First-principles data

When a Co1 Fe1(110) slab (Pm-3m) (slab thickness = 5.9 Å) is calculated with TM (remark: doubtful: it includes the strain energy of another functional's geometry), the γ_surf is 3.00 J/m².
When a Cd2 Ho1(11-20) slab (P6/mmm) (slab thickness = 9.8 Å) is calculated with SevenNet-l3i5 (machine-learned potential), the γ_surf is 0.66 J/m².
We ran TM on a Cd1 O3 Sn1 Zn1(010) slab (P2_1/m) (slab thickness = 4.4 Å) (remark: doubtful: it includes the strain energy of another functional's geometry) and found that its γ_surf is 0.73 J/m².
We ran DFT (r2SCAN) on a Ba1 Ni1 O2(100) slab (Cmcm) (slab thickness = 5.6 Å) and found that its γ_surf is 1.09 J/m².